Simulation summary

Q: What does ωB97M-V/SMD//B3LYP-D4 give for the InCl2(H2O)-SbH2 + H2O2 reaction in water (In–Sb bond oxidation, cluster model of InSb) (3 further explicit waters, etchant at 1 mol/L, multistep oxidation) (remark: this method missed its lab check; includes the metal's uptake of water; the metal may hold too few waters)?
A: The free energy of activation from the separated reactants to the first transition state at 25 °C (In–O bond formation with 2 hydrogen transfers) is 66.3 kJ/mol, the ΔG of the intermediate vs. separated reactants (bond intact, new ligand other than H2O on the metal, 25 °C) is 43.8 kJ/mol and the ΔG(TS2) vs. separated reactants (Sb–O forming, In–Sb and O–O breaking, 25 °C) is 120.0 kJ/mol.

Task: estimate the PBE0-D3(BJ)/SMD//B3LYP-D4 result for NH2O⁻-induced Si–Si bond breaking in water at a SiHF-Si edge position of the H-passivated Si10 cage mimicking Si(100) (3 further explicit waters, etchant at 1 mol/L, associative path) (remark: this method missed its lab check; no saddle was found, so a constrained structure stands in for it).
Answer: ΔG‡(TS1) vs. separated reactants (Si–O formation, 25 °C) 27.4 kJ/mol

Q: What does r2SCAN-D4/SMD//B3LYP-D4 give for HF attack on a Ge(OH)-OGeOH cluster representing GeO with Ge–O bond rupture in aqueous medium (3 further explicit waters, etchant at 1 mol/L, associative path) (remark: this method missed its lab check; no saddle was found, so a constrained structure stands in for it)?
A: The free energy of activation from the separated reactants to the first transition state at 25 °C (Ge–F bond formation with 2 hydrogen transfers) is 18.1 kJ/mol and the Gibbs energy of the fourth transition state relative to the separated reactants (Ge-O forms and Ge-O breaks, 25 °C) is -11.5 kJ/mol.

Q: What does r2SCAN-D4/SMD//B3LYP-D4 give for Ge–Ge bond breaking in GeH(OH)2–GeH3 by neutral HF accompanied by H3O⁺ in aqueous medium, a molecular model of germanium (3 further explicit waters, etchant at 1 mol/L, its parts already together, associative path) (remark: this method missed its lab check; in ωB97M-V/SMD it lies below a neighboring minimum, so is no barrier from that side)?
A: The free energy of activation from the separated reactants to the first transition state at 25 °C (Ge–F bond formation with 2 hydrogen transfers) is 56.4 kJ/mol.

Q: What does ωB97M-V/SMD//B3LYP-D4 give for HCl attack on an Al(OH)2(H2O)-OAl(OH)2(H2O) cluster representing Al2O3 with Al–O bond rupture in aqueous medium (3 further explicit waters, etchant at 1 mol/L, its parts already together, a path on which the metal first binds the new group) (remark: this method missed its lab check; includes the metal's uptake of water; the metal may hold too few waters; forms with a further bridge, which can be much lower, were left out)?
A: The G(TS1) − G(separated reactants) for Al–Cl bond formation with H transfer at 25 °C is -35.5 kJ/mol, the ΔG of the intermediate vs. separated reactants (bond intact, new ligand other than H2O on the metal, 25 °C) is -46.5 kJ/mol and the relative free energy of the product complex (PC) at 25 °C, with the sum of the isolated reactants set to zero is -27.3 kJ/mol.

Task: estimate the r2SCAN-D4/SMD//B3LYP-D4 result for the aqueous cleavage of the Si-H bond of Si(OSiH3)(SiH3)2-H (a cluster model of silicon's native oxide) by HF2⁻ (3 further explicit waters, etchant at 1 mol/L, associative path) (remark: this method missed its lab check; no saddle was found, so a constrained structure stands in for it).
Answer: ΔG‡(TS1) vs. separated reactants (Si–F formation, 25 °C) 31.9 kJ/mol

Task: estimate the r2SCAN-D4/SMD//B3LYP-D4 result for the aqueous reaction between the HF2⁻ anion and SiH(SiH3)F-H (a cluster analogue of silicon) that breaks the Si–H bond (3 further explicit waters, etchant at 1 mol/L, associative path) (remark: this method missed its lab check; no saddle was found, so a constrained structure stands in for it).
Answer: ΔG‡(TS1) vs. separated reactants (Si–F formation, 25 °C) 29.5 kJ/mol

Task: estimate the r2SCAN-D4/SMD//B3LYP-D4 result for the aqueous-phase reaction in which the HO2⁻ anion oxidizes the Si-H bond of a SiH(SiH3)F-H cluster used to model silicon (3 further explicit waters, etchant at 1 mol/L, multistep oxidation) (remark: this method missed its lab check; no saddle was found, so a constrained structure stands in for it).
Answer: ΔG‡(TS1) vs. separated reactants (Si–O formation, 25 °C) 18.2 kJ/mol

Q: What does DLPNO-CCSD(T)/CBS//B3LYP-D4 plus ωB97M-V/SMD solvation give for the aqueous oxidation of the Si-H bond of Si(SiH3)2F-H (a cluster model of silicon) by H2O2 with HCl (3 further explicit waters, etchant at 1 mol/L, its parts already together, multistep oxidation) (remark: this method missed its lab check; in ωB97M-V/SMD it lies below a neighboring minimum, so is no barrier from that side)?
A: The G(TS1) − G(separated reactants) for Si–O bond formation with H transfer at 25 °C is 71.7 kJ/mol.

Q: What does r2SCAN-D4/SMD//B3LYP-D4 give for the splitting of Ge(OH)2F-OSiH3 (model cluster for the oxide of SiGe) at its Ge–O bond with OH⁻ as the etchant in aqueous medium (3 further explicit waters, etchant at 1 mol/L, associative path) (remark: this method missed its lab check; no saddle was found, so a constrained structure stands in for it; in ωB97M-V/SMD it lies below a neighboring minimum, so is no barrier from that side)?
A: The ΔG‡(TS1) vs. separated reactants (Ge–O formation, 25 °C) is -16.3 kJ/mol.

Task: estimate the ωB97M-V/SMD//B3LYP-D4 result for the Ge–Si bond oxidation reaction between GeH(SiH3)2-SiH3 (cluster representation of SiGe) and the aqueous H2O2/HF system (3 further explicit waters, etchant at 1 mol/L, its parts already together, multistep oxidation) (remark: this method missed its lab check; no saddle was found, so a constrained structure stands in for it).
Answer: G(TS1) − G(separated reactants) for Si–O bond formation with H transfer at 25 °C 112.8 kJ/mol

Task: estimate the DLPNO-CCSD(T)/CBS//B3LYP-D4 plus ωB97M-V/SMD solvation result for the aqueous oxidation of the Si-H bond of SiH(SiH3)F-H (a cluster model of silicon) by H2O2 (3 further explicit waters, etchant at 1 mol/L, multistep oxidation) (remark: this method missed its lab check; in ωB97M-V/SMD it lies below a neighboring minimum, so is no barrier from that side).
Answer: G(TS1) − G(separated reactants) for Si–O bond formation with H transfer at 25 °C 51.0 kJ/mol

Task: estimate the PBE0-D3(BJ)/SMD//B3LYP-D4 result for the aqueous cleavage of the Si-Si bond of SiF3-SiH2CH3 (a cluster model of carbon-doped silicon) by F⁻ (3 further explicit waters, etchant at 1 mol/L, associative path) (remark: this method missed its lab check; no saddle was found, so a constrained structure stands in for it).
Answer: ΔG‡(TS1) vs. separated reactants (Si–F formation, 25 °C) 34.0 kJ/mol

Q: What does ωB97M-V/C-PCM//B3LYP-D4 give for the aqueous cleavage of the Al-O bond of Al(OH)F(H2O)-OAl(OH)2(H2O) (a cluster model of Al2O3) by HF with H3O⁺ (3 further explicit waters, etchant at 1 mol/L, its parts already together, a path on which the metal first binds the new group) (remark: this method missed its lab check; includes the metal's uptake of water; the metal may hold too few waters; forms with a further bridge, which can be much lower, were left out)?
A: The ΔG‡(TS1) vs. separated reactants (Al–F formation, 25 °C) is -68.4 kJ/mol, the ΔG of the intermediate vs. separated reactants (bond intact, new ligand other than H2O on the metal, 25 °C) is -127.7 kJ/mol, the relative free energy of TS2 at 25 °C (Al-O cleavage, separated reactants taken as zero) is -90.6 kJ/mol and the relative free energy of the product complex (PC) at 25 °C, with the sum of the isolated reactants set to zero is -109.3 kJ/mol.

Task: estimate the LC-ωPBE-D3(BJ)/SMD//B3LYP-D4 result for the aqueous cleavage of the Si-O bond of Si(OH)3-OH by acetic acid (3 further explicit waters, etchant at 1 mol/L, associative path) (remark: this method missed its lab check; no saddle was found, so a constrained structure stands in for it).
Answer: ΔG‡(TS1) vs. separated reactants (Si–O formation, 25 °C) 68.6 kJ/mol

Q: What does ωB97M-V/SMD//B3LYP-D4 give for the aqueous oxidation of the Ga-As bond of Ga(OH)2(H2O)-AsH2 (a cluster model of GaAs) by H2O2 (3 further explicit waters, etchant at 1 mol/L, multistep oxidation) (remark: this method missed its lab check; includes the metal's uptake of water; the metal may hold too few waters)?
A: The Gibbs energy of the first transition state relative to the separated reactants (Ga-O forms, Ga-O breaks and 3 H transfers, 25 °C) is 42.6 kJ/mol and the ΔG of the intermediate vs. separated reactants (bond intact, new ligand other than H2O on the metal, 25 °C) is 3.9 kJ/mol.

Q: What does ωB97M-V/SMD//B3LYP-D4 give for H2SO4-assisted hydrolysis of the Si–O bond in Si(OH)3-OH in water (3 further explicit waters, etchant at 1 mol/L, its parts already together, associative path) (remark: this method missed its lab check; in ωB97M-V/SMD it lies below a neighboring minimum, so is no barrier from that side)?
A: The G(TS1) − G(separated reactants) for Si–O bond formation with H transfer at 25 °C is 51.1 kJ/mol and the TS2 free energy referenced to the free reactants (H-transfer step, T = 25 °C) is 52.9 kJ/mol.

Q: What does ωB97M-V/SMD//B3LYP-D4 give for the aqueous cleavage of the In-O bond of In(OH)2(H2O)-OZn(OH)(H2O)2 (a cluster model of an oxide of In, Ga, Zn or Sn, such as IGZO or ITO) by HF with H3O⁺ (3 further explicit waters, etchant at 1 mol/L, its parts already together, a path on which the metal first binds the new group) (remark: this method missed its lab check; includes the metal's uptake of water; the metal may hold too few waters; forms with a further bridge, which can be much lower, were left out)?
A: The ΔG‡(TS1) vs. separated reactants (In–F formation, 25 °C) is -91.2 kJ/mol, the ΔG of the intermediate vs. separated reactants (bond intact, new ligand other than H2O on the metal, 25 °C) is -127.0 kJ/mol, the ΔG_TS2 (In-O breaking + H transfer, T = 25 °C, relative to the free reactants) is -78.9 kJ/mol and the relative free energy of the product complex (PC) at 25 °C, with the sum of the isolated reactants set to zero is -105.7 kJ/mol.

Task: estimate the ωB97M-V/SMD//B3LYP-D4 result for the Ge–Ge bond-breaking reaction between water and GeH(GeH3)2-GeH3 (a cluster representing germanium) under aqueous conditions with NH3 as the assisting species (3 further explicit waters, etchant at 1 mol/L, direct path with no adduct) (remark: this method missed its lab check; no saddle was found, so a constrained structure stands in for it).
Answer: Gibbs free energy of the first transition state (Ge-O bond formation and Ge-Ge bond cleavage) relative to the separated reactants at 25 °C 127.0 kJ/mol

Q: What does ωB97M-V/SMD//B3LYP-D4 give for Si(GeH3)(OH)2–GeH3 + H2O (aqueous Si–Ge cleavage, SiGe cluster model) (3 further explicit waters, in pure water, associative path) (remark: this method missed its lab check)?
A: The ΔG‡(TS1) vs. separated reactants (Si–O formation, 25 °C) is 58.1 kJ/mol, the G_rel of the 1st intermediate (adduct, T = 25 °C, referenced to separated reactants) is 54.3 kJ/mol, the ΔG_TS2 (Si-Ge breaking + H transfer, T = 25 °C, relative to the free reactants) is 69.8 kJ/mol and the G(INT2) − G(separated reactants) at 25 °C (bond broken, new group on the center) is 46.0 kJ/mol.

Q: What does ωB97M-V/C-PCM//B3LYP-D4 give for the aqueous-phase scission of the Si-O linkage by F⁻ in the Si(CH3)2(OH)-OSi(OH)3 cluster representing a low-κ organosilicate dielectric (3 further explicit waters, etchant at 1 mol/L, associative path) (remark: this method missed its lab check; no saddle was found, so a constrained structure stands in for it; in ωB97M-V/SMD it lies below a neighboring minimum, so is no barrier from that side)?
A: The ΔG‡(TS1) vs. separated reactants (Si–F formation, 25 °C) is 44.8 kJ/mol.

Q: What does r2SCAN-D4/SMD//B3LYP-D4 give for the aqueous cleavage of the Ge-Ge bond of GeH-Ge at a corner of a ten-atom cage cut from germanium and capped with H, as on a (111) face (a cluster model of germanium) by F⁻ (3 further explicit waters, etchant at 1 mol/L, direct path with no adduct) (remark: this method missed its lab check; no saddle was found, so a constrained structure stands in for it)?
A: The Gibbs free energy of the first transition state (Ge-F bond formation and Ge-Ge bond cleavage) relative to the separated reactants at 25 °C is 146.5 kJ/mol.

Q: What does ωB97M-V/SMD//B3LYP-D4 give for the wet step in which aqueous H2PO4⁻ breaks the Sn-O bond of Sn(CH3)(OH)2-OSn(OH)2CH3 (tin-oxo resist cluster model) (3 further explicit waters, etchant at 1 mol/L, a path on which the metal first binds the new group) (remark: this method missed its lab check; includes the metal's uptake of water; the metal may hold too few waters; forms with a further bridge, which can be much lower, were left out)?
A: The ΔG‡(TS1) vs. separated reactants (Sn–O formation, 25 °C) is -8.1 kJ/mol, the G(INT2) − G(separated reactants) at 25 °C (bond intact, new non-aqua ligand on the metal) is -43.6 kJ/mol and the relative free energy of the product complex (PC) at 25 °C, with the sum of the isolated reactants set to zero is -22.8 kJ/mol.

Q: What does ωB97M-V/SMD//B3LYP-D4 give for Si(OH)3–Ge(SiH3)3 + H2O (aqueous Si–Ge cleavage, SiGe cluster model) (3 further explicit waters, in pure water, associative path) (remark: this method missed its lab check; in ωB97M-V/SMD it lies below a neighboring minimum, so is no barrier from that side)?
A: The ΔG‡(TS1) vs. separated reactants (Si–O formation, 25 °C) is 52.7 kJ/mol and the relative Gibbs energy of the third transition state (hydrogen transfer, 25 °C, separated reactants = 0) is 30.0 kJ/mol.